Calculated properties

Formula; Space group; Case; Method; Remark; Result
α-quartz SiO2; P3221; C on O's site next to Sn on Si's site, charge +1, spin 1/2, about C1 symmetry, nucleus: O with 1 C at 1.36 Å and 1 Si at 1.68 Å, 1.36 Å from the atom with the most spin; PBEsol on HSE06 geometries; this charge is never the stable one; "Fermi contact hyperfine coupling a_iso of ¹⁷O -2.04 MHz; ¹⁷O anisotropic HFCC A_aniso (A∥ = A_iso + 2A_aniso) -19.3 MHz; ¹⁷O quadrupole coupling constant -9.34 MHz; Voronoi spin population of the atom 0.113 electrons"
Na + Pd system (two neutral atoms in free space); -; lowest of the calculated electronic states; scalar-relativistic r2SCAN; -; "excitation energy from the lowest to the next electron configuration found at 0.5 Å 0.42 eV; excitation energy from the lowest to the next electron configuration found at 0.6 Å 0.58 eV; excitation energy from the lowest to the next electron configuration found at 0.7 Å 0.74 eV; excitation energy from the lowest to the next electron configuration found at 0.8 Å 0.50 eV; excitation energy from the lowest to the next electron configuration found at 0.9 Å 0.15 eV; excitation energy from the lowest to the next electron configuration found at 1 Å 0.06 eV"
Ir; Fm-3m; free-standing 2.22 nm thick (111) film, 10 atomic layers; r2SCAN; -; density of states at the Fermi level 1.08 states/(eV atom)
bond-breaking step that turns adsorbed SiHI into adsorbed SiI plus hydrogen adatom on Ni/Si-terminated NiSi(111); -; -; r2SCAN+rVV10//rev-vdW-DF2; not checked against measurements; reaction energy at infinite separation of the adsorbed species -1.06 eV